With transition-state theory on HSE06-D3(BJ)//r2SCAN+rVV10, we obtain for RuO4 adsorbed on a full inhibitor layer of butylamine (bound by BuNH2 → C4H11N*; 1.7 per nm²) on a-Si3N4 with 4.3 NH2/nm² and 4.3 NH/nm² (supercell area 1.16 nm², p_gas = 10 Pa) (remark: not checked against measurements; one patch of a glass that a learned potential made; the adsorbed precursor is ionized, so this holds only at about one per cell; the slab has a lower form; with estimated vibrations) a log10 of the equilibrium fractional coverage by the intact molecule, ignoring reactions (250 °C) of -1.8. With ωB97M-V//r2SCAN+rVV10, we obtain for the reaction [C2H3O2]* + Ru(chd)(CO)3 → [C2H3O2]Ru(chd)(CO)2* + CO (Ru(chd)(CO)3 = tricarbonyl(1,3-cyclohexadiene)ruthenium) at a full inhibitor layer of acetic acid (bound by AcOH + OH* → C2H3O2* + H2O; 3.4 per nm²), less one molecule per cell, on amorphous SiO2 with 4.1 OH/nm² (1.45 nm² of surface per supercell) (remark: not checked against measurements; from a constrained structure, not a true saddle; one patch of a glass that a learned potential made; the slab has a lower form) a transition-state energy (relative to the separated reactants) of 0.94 eV and an activation barrier (from the adsorbed state) of 1.70 eV. With optB88-vdW//r2SCAN+rVV10, we obtain for the reaction MoO2Cl2 → MoOCl2* + O* at a full inhibitor layer of methanethiol (bound by MeSH → CH3S* + ½ H2; 7.8 per nm²) on bare Mo(110) (1.54 nm² cell) (remark: not checked against measurements; the top may be a constrained point on the way into the layer) a transition-state energy (relative to the separated reactants) of -0.28 eV and a shift of the transition-state energy by the inhibitor (inhibited less uninhibited surface, each at its best site) of 4.35 eV. Calculations on cubic cobalt monosilicide (CoSi) [P213] with PBEsol on rescaled r2SCAN geometries (remark: not checked against measurements) yield a bulk ballistic conductance per area at 300 K (along [1-21]) of 0.0768 ×10¹⁵ S/m². Calculations on the aqueous equilibrium [In(H2O)6]³⁺ + CH4N2O ⇌ [In(CH4N2O)(H2O)5]³⁺ + H2O (ligand, in any protonation state: urea) with ωB97M-V/C-PCM//B3LYP-D4 with no outer waters (remark: the same calculation in ωB97M-V/SMD missed its lab check) yield a log10 of the binding constant at 25 °C of 4.6. With r2SCAN ΔSCF on r2SCAN+rVV10 geometries, we obtain for a Hf atom (bonded to H and 4 Br) of intact adsorbed HfBr4 on Si0.5Ge0.5(100)-(2×1), with one H on each dimer atom (coverage 0.82 per nm²) (remark: its lab check passed, but had no case like this; one random arrangement of the alloy; its calibration, in a metal, may not carry over; less sure, as electrons probably drifted into a level that the hole pulls down; less sure for a transition metal in a compound) a core-level Hf 4f7/2 binding energy (from the vacuum level of the adsorbate-free surface, calibrated to one measured line) of 22.12 eV. With ωB97M-V//ωB97X-D3(BJ), we obtain for the gas-phase dissociation Zn(OH)(iPr-amd) → Zn(iPr-amd) + OH (iPr-amd: N,N'-diisopropylacetamidinato) (remark: not checked against measurements) a bond dissociation energy at 0 K of 4.29 eV. Calculations on an O atom (bonded to 2 In and 2 Zn; 3.79 Å from the defect) at an O vacancy (charge +2; the missing O was bonded to 1 In and 2 Zn; nearest metals In at 2.2 Å, Zn at 2.4 Å, Zn at 2.5 Å, Ga at 2.7 Å and Ga at 2.8 Å) in am-InGaZnO4 with HSE06 on r2SCAN geometries (remark: such values missed their lab check; a learned potential made the glass) yield a quadrupole coupling C_Q of ¹⁷O of 3.43 MHz. Calculations on a Sn_Al center in α-alumina [R-3c] (defect charge of -1) with DFT-r2SCAN (remark: such values missed their lab check) yield an initial-state O 1s binding-energy shift from the perfect crystal (mean over 3 atoms 2.2 Å from the defect's centre) of -1.12 eV, an initial-state O 1s binding-energy shift from the perfect crystal (mean over 3 atoms 2.4 Å from the defect's centre) of -0.75 eV, an initial-state O 1s binding-energy shift from the perfect crystal (mean over 3 atoms 3.0 Å from the defect's centre) of -0.19 eV and an initial-state O 1s binding-energy shift from the perfect crystal (mean over 2 atoms 4.2 Å from the defect's centre) of -0.72 eV. Calculations on a Ga atom (neighbours O at 1.83, 1.88, 2.03 and 2.20 Å; nearest metal Ga at 2.74 Å; 1.86 Å from the defect) at an O vacancy (charge +1; the missing O was bonded to 3 Ga; nearest metals Ga at 1.6 Å, Ga at 1.9 Å, Ga at 2.1 Å, Zn at 3.2 Å and Ga at 3.2 Å) in amorphous gallium zinc oxide with an atomic Ga:Zn ratio of 2:1 with HSE06 on r2SCAN geometries (remark: a learned potential made the glass; this form is never the stable one in HSE06) yield a net s spin on the atom (in its PAW sphere) of 0.076 electrons, a net p spin on the atom (in its PAW sphere) of 0.068 electrons and a net d spin on the atom (in its PAW sphere) of 0.009 electrons. Calculations on an H atom (neighbours Zn at 1.71 Å (which has 3 O), Zn at 1.74 Å (4 O); nearest O at 2.50 and 2.61 Å) at interstitial H (charge -1; as H on metal; nearest metals Zn at 1.7 Å, Zn at 1.7 Å, In at 2.7 Å, In at 3.2 Å and Zn at 3.4 Å) in a-InGaZnO (In:Ga:Zn = 2:1:2) with HSE06 on r2SCAN geometries (remark: such values missed their lab check, which had only other elements; a learned potential made the glass; usually not the lowest form at this charge) yield a quadrupole coupling C_Q of ²H of 0.038 MHz and a field-gradient asymmetry η of 0.89. With LAK on r2SCAN geometries, we obtain for an In atom (bonded to 6 O; 3.64 Å from the defect) at an O vacancy (charge +2; the missing O was bonded to 3 In and 1 Ga; nearest metals Ga at 1.9 Å, In at 2.3 Å, In at 2.5 Å, In at 2.5 Å and In at 3.4 Å) in amorphous indium gallium oxide with an atomic In:Ga ratio of 3:1 (remark: such values missed their lab check, which had only other elements; a learned potential made the glass; includes a lasting rearrangement of the glass) a quadrupole coupling C_Q of ¹¹⁵In of 66 MHz.